First-principles data

1. gas-phase reaction SiCl3(CH2CH2CH3) + Si(NH2)4 → Si(NH2)3(NHSiCl2(CH2CH2CH3)) + HCl, second reactant: a molecular model of an amino group; surface modeled: silicon nitride: ωB97X-D3(BJ) ΔSTS (298 K, 1 bar, singlet, step 2 of 2, vs. separated reactants) -178.4 J/(mol K), ΔE_ZPE (separated reactants → transition state of singlet step 2 of 2) -4.8 kJ/mol
2. AlH(CH3)* → AlH* + CH3* on Al/Sc-terminated Al3Sc(111): optB88-vdW//rev-vdW-DF2 (remark: the same calculation in rev-vdW-DF2 missed its lab check) activation energy from the adsorbed reactant 1.31 eV
3. unsupported (100) nanosheet comprising 6 cationic layers of antipolar Pbca-HfO2, Miller indices based on a 10.0 × 5.2 × 5.0 Å unit cell, each surface carrying 1 extra O in peroxide form per 26 Å² cell: one-shot HSE06 on r2SCAN+rVV10 orbitals and geometries (remark: not checked against measurements; the k-mesh can miss a band edge) Eea relative to the bulk conduction-band edge (mean of both sides) 2.52 eV
4. isolated system of one neutral hydrogen atom and one neutral rubidium atom, lowest state found, referenced to the free atoms: scalar-relativistic r2SCAN (remark: not checked against measurements) two-body interaction energy at 0.05 Å separation 7144.1 eV, two-body interaction energy at 0.07 Å separation 4478.1 eV, two-body interaction energy at 0.1 Å separation 2631.0 eV, two-body interaction energy at 0.125 Å separation 1835.6 eV, two-body interaction energy at 0.15 Å separation 1336.3 eV, two-body interaction energy at 0.2 Å separation 770.2 eV
5. Si at the Σ9 (114)[1-10] symmetric tilt grain boundary in bcc W, one solute atom per 0.85 nm²: DFT-PBEsol (remark: only its sign in r2SCAN was checked against measurements) free-surface minus interface segregation energy per solute atom (Rice-Wang, negative = embrittling), with the most stable site on either fracture surface -1.01 eV
6. 6-layer stack of H-MoTe2 in AbA BcB CaC AbA BcB CaC stacking, sites labeled bottom to top, uppercase for anions and lowercase for cations: DFT (LDA) (remark: not checked against measurements) VBM relative to the vacuum level above -5.075 eV, EC − E_vac,top -4.461 eV
7. hydroxylated monoclinic ZrO2(-111), with 4.5 bridging OH per nm², reaction BuPO3H2 → O2P(OH)Bu* + H* (by O-H scission; BuPO3H2 = butylphosphonic acid), 1.33 nm² cell: ωB97M-V//r2SCAN+rVV10 (remark: not checked against measurements; the product is barely a minimum) reaction energy to the adsorbed products, relative to the separated reactants -2.46 eV
8. GaN (wurtzite), Sc content 12.5% of cation sites, zero external stress, random alloy modelled by one Ga42Sc6N48 SQS: r2SCAN+rVV10 (remark: not checked against measurements) longitudinal wave velocity along the c axis at constant electric displacement 7.73 km s⁻¹
9. individual Ca atom on a free-standing 1H-MoS2 monolayer in which O occupies one S site of the upper S plane, landing site when arriving from above: r2SCAN+rVV10 (remark: this method missed its lab check) out-of-plane position relative to the sheet centre plane 2.90 angstrom
10. Ru(Me-amd)(CO) adsorbed on Ru(0001) precovered with 9.8 O per nm², 1.02 nm² cell, Me-amd: N,N'-dimethylacetamidinate: r2SCAN+rVV10//rev-vdW-DF2 (remark: the same calculation in rev-vdW-DF2 missed its lab check on clean surfaces) formation energy with Ru(s), CH4(g), NH3(g), H2O(g) and H2(g) as reference species 6.59 eV
11. reaction Al(acac)Cl* → AlCl* + acac* on Al-terminated θ-CuAl2(001), acac: acetylacetonate: r2SCAN+rVV10//rev-vdW-DF2 (remark: this method puts whole depositions too far uphill; the surface itself rearranges) reaction energy at infinite separation of the adsorbed species 0.74 eV
12. gaseous TaF5(OH2), name: aquapentafluorotantalum: B2GP-PLYP-D3(BJ)//ωB97X-D3(BJ) (remark: not checked against measurements; an electronic state is unsure) ionisation energy (vertical) 14.50 eV
13. fluorine-covered rutile SnO2(110) slab with 4.7 atop and 4.7 bridge-site F atoms per nm², etch step *SnF + *O + HF(g) + H2O(g) → *SnF-F + *O-H + H2O(g) (HF splitting its H-F bond over SnF and O, with H2O as the proton's relay), 1.29 nm^2 surface supercell: r2SCAN+rVV10 (remark: not checked against measurements; a barrierless path may exist; a higher saddle may lie on the way; sensitive to the slab's thickness; the products lie above the transition state; the saddle covers only a later part of the step) Ea from the initial state of the path 0.17 eV, transition state energy with respect to the separated reactants -1.15 eV
14. the aqueous cleavage of the Si-O bond of Si(CH3)3-OSiH3 (a cluster model of a low-k organosilicate) by HCl, 3 further explicit waters, etchant at 1 mol/L, its parts already together, direct path with no adduct: LC-ωPBE-D3(BJ)/SMD//B3LYP-D4 (remark: this method missed its lab check) Gibbs free energy of association of the separated reactants into the reactant complex at 25 °C 24.7 kJ/mol, ΔG(TS) vs. isolated reactants at 25 °C (Si–Cl formation, Si–O scission, 2 H transfers) 91.7 kJ/mol, Gibbs free energy change from the separated reactants to the product complex at 25 °C 44.2 kJ/mol
15. surface reaction Ru(CH3CH(CH2)CH3)Cl3(ads) + H(ads) → RuCl3(ads) + CH3CH(CH3)CH3(ads) on aluminum-terminated RuAl(100): rev-vdW-DF2 (remark: this method puts whole depositions too far uphill; a bond is so stretched that an adsorbate may be little more than its pieces) reaction energy at infinite separation of the adsorbed species 0.21 eV
16. copper [Fm-3m], Ti-S complex formed by replacing two Cu atoms with one Ti and one S, 108-site supercell, pair separation 4.54 Å, lattice-site separation 4.37 Å, 2 common host neighbors: RPBE on rescaled r2SCAN geometries (remark: the same calculation in r2SCAN missed its lab check on indium's pairs in Cu and Ag) binding energy (positive for attraction) 0.056 eV